{"compound": "HfV5C3N3", "space_group": "P3m1", "method": "AM05", "remark": "doubtful: it includes the strain energy of another functional's geometry", "formation energy [eV/atom]": -0.87}
{"compound": "Mg2ZnCdHf2O8", "space_group": "Imm2", "method": "optB86b-vdW", "remark": "doubtful: it includes the strain energy of another functional's geometry", "formation energy [eV/atom]": -2.83}
{"compound": "Zr6Zn2P", "space_group": "P-62m", "method": "PET-MAD-S 1.6 (machine-learned potential)", "formation energy [eV/atom]": -0.53}
{"compound": "Pt5PdGe2Si", "space_group": "Amm2", "method": "HSE06", "formation energy [eV/atom]": -0.70}
{"compound": "TiRhCu", "space_group": "C2/c", "method": "GGA-PBEsol", "formation energy [eV/atom]": -0.47}
{"compound": "Cr5Ru3", "space_group": "P4/mmm", "method": "GGA-PBEsol", "formation energy [eV/atom]": 0.14}
{"compound": "Ta3Pd", "space_group": "Pm-3n", "method": "MS2", "formation energy [eV/atom]": -0.17}
{"compound": "BeCdHg2Te4", "space_group": "I-4", "method": "HSE06", "formation energy [eV/atom]": -0.39}
{"compound": "MgHfPd2", "space_group": "Fm-3m", "method": "AM05", "formation energy [eV/atom]": -0.69}
{"compound": "Al3PAsSb", "space_group": "P3m1", "method": "r²SCAN", "formation energy [eV/atom]": -0.49}
{"compound": "Fe2NiGa inverse Heusler alloy", "method": "r2SCAN-L", "formation energy [eV/atom]": -0.19}
{"compound": "GaAl3P2As2", "space_group": "R3m", "method": "r²SCAN", "formation energy [eV/atom]": -0.63}
{"compound": "Ti3Mg2", "space_group": "R-3m", "method": "GGA-PBEsol", "formation energy [eV/atom]": 0.26}
{"compound": "Ga2AlIn2As5", "space_group": "R3m", "method": "PET-OMat-S (machine-learned potential)", "formation energy [eV/atom]": -0.30}
{"compound": "Sn3GeS2Se6", "space_group": "P3m1", "method": "MACE-MPA-0+D3(BJ) (machine-learned potential)", "formation energy [eV/atom]": -0.38}
{"compound": "ScInN2", "space_group": "I41/amd", "method": "GGA-PBEsol", "formation energy [eV/atom]": -0.93}